The (001) surface of Nb5Bi (P42/mmc) was studied in r²SCAN, where its E_vac − E_F equals 3.71 eV.
Within r²SCAN, the ZnMg3Ca(001) surface (P21/m) is found to have an E_vac − E_F of 3.18 eV.
Within r²SCAN, the Ba5GeBr4(110) surface (I4/m) is found to have an E_vac − E_F of 1.86 eV.
Within r²SCAN, the AlCr4B6 MAB phase(131) surface is found to have an E_vac − E_F of 4.84 eV.
Within r²SCAN, the Fe4Mn(113) surface (Fmmm) is found to have an E_vac − E_F of 4.31 eV.
Within r²SCAN, the beta-Nb2N(11-21) surface (P-31m) is found to have an E_vac − E_F of 4.08 eV.
the Co3Mo(11-21) surface (P-6m2) was studied in r²SCAN, where its E_vac − E_F equals 4.07 eV.
the Rh8Ru(100) surface (I4/mmm) was studied in r²SCAN, where its E_vac − E_F equals 4.44 eV.
the Au3Ca5(112) surface (I4/mcm) was studied in r2SCAN+rVV10, where its E_vac − E_F equals 2.83 eV.
Within r²SCAN, the (101) surface of NiPdSn4 (P4/mmm) (no spin) is found to have an E_vac − E_F of 4.31 eV.
Within r²SCAN, the Ta6O(001) surface (C2/m) is found to have an E_vac − E_F of 4.59 eV.
Within r²SCAN, the (131) surface of LaIrGe2 (Cmcm) is found to have an E_vac − E_F of 3.84 eV.
Within r²SCAN, the (110) surface of Sc2CuGa3 (Pmm2) is found to have an E_vac − E_F of 3.83 eV.
Within GGA-PBEsol, the NiSm3Si2(201) surface (Pnma) (no spin) is found to have an E_vac − E_F of 3.40 eV.
Within r2SCAN+rVV10, the SnHf2(011) surface (Pnma) is found to have an E_vac − E_F of 4.20 eV.
the Al4Hf2C5(0001) surface (R-3m) was studied in r²SCAN, where its E_vac − E_F equals 4.14 eV.
the CrSr3S5(21-30) surface (P63/mcm) was studied in r²SCAN, where its E_vac − E_F equals 2.94 eV.
the Ag2PrSi2(103) surface (I4/mmm) was studied in r²SCAN, where its E_vac − E_F equals 3.98 eV.
the Cu2Sc(103) surface (I4/mmm) was studied in r²SCAN, where its E_vac − E_F equals 3.87 eV.
the ScGe(010) surface (Cmcm) was studied in r²SCAN, where its E_vac − E_F equals 2.78 eV.
The (31-2) surface of Fe3Pd8 (C2/m) was studied in r²SCAN, where its E_vac − E_F equals 4.82 eV.
the Tc5Si(11-2) surface (C2/m) was studied in r²SCAN, where its E_vac − E_F equals 4.81 eV.
the Ni6MgPr12(411) surface (Im-3) (no spin) was studied in r²SCAN, where its E_vac − E_F equals 2.76 eV.
The (01-11) surface of Nb2C (P-3m1) was studied in r²SCAN, where its E_vac − E_F equals 4.33 eV.
the WHoC2(001) surface (Pnma) was studied in r²SCAN, where its E_vac − E_F equals 4.50 eV.
the GaHfCu2(311) surface (Fm-3m) was studied in r²SCAN, where its E_vac − E_F equals 4.22 eV.
the RhSrP(520) surface (P213) was studied in r²SCAN, where its E_vac − E_F equals 3.24 eV.
the Co2CaP2(103) surface (I4/mmm) was studied in r²SCAN, where its E_vac − E_F equals 3.68 eV.
Within r²SCAN, the (150) surface of Hf3GaC (Cmcm) is found to have an E_vac − E_F of 3.65 eV.
Within r²SCAN, the Zn3Ni2Ge(100) surface (Fd-3m) (no spin) is found to have an E_vac − E_F of 4.37 eV.
the AgBaO2(102) surface (P4/mmm) was studied in r²SCAN, where its E_vac − E_F equals 4.50 eV.
Within r²SCAN, the (100) surface of MnIrBr6 (C2/m) is found to have an E_vac − E_F of 6.30 eV.